Q: What does PBEsol give for S on Mo's site at the 1/2⟨111⟩ 71° mixed dislocation in Mo [Im-3m] (Burgers vector 1/2⟨111⟩, line along ⟨111⟩, glide plane (110), one defect per 8.1 Å of line)?
A: The d_NN(S) at the dislocation core is 2.32 Å, the Löwdin atomic charge of S at the dislocation core is 0.05 e, the lowest-energy site to core center distance is 1.1 Å and the excess Voronoi cell volume at its preferred segregation site in the solute-free core is -3.4 %.

Q: What does r2SCAN give for S on As's site at the Ga core of the perfect 60° dislocation in GaAs [F-43m] (Burgers vector 1/2⟨110⟩, line along ⟨110⟩, glide plane (111), core structure: glide set, with a 5/7 ring and a single period, one defect per 16.0 Å of line)?
A: The nearest-neighbor distance of S in bulk, q = +1 is 2.49 Å and the Lowdin charge of S, bulk defect in charge state +1 is -0.10 e.